According to r2SCAN, the 11 non-hydroxyl O atoms (those within 4 Å of the defect) at interstitial H (charge -1; as a hydroxyl; nearest metals Zn at 2.3 Å, Ga at 2.3 Å, Zn at 2.6 Å, Zn at 2.7 Å and In at 2.7 Å) in a-In–Ga–Zn–O with cation ratio In:Ga:Zn = 4:2:3 (remark: not checked against measurements; a learned potential made the glass; metals trap two of the electrons, and in HSE06 such forms are almost never as stable as charge +1; without the cell's charged background, about 0.2 eV higher per unit of positive charge) has an initial-state contribution to the mean oxygen 1s binding-energy shift from the same atoms in the absence of the defect of -0.16 eV.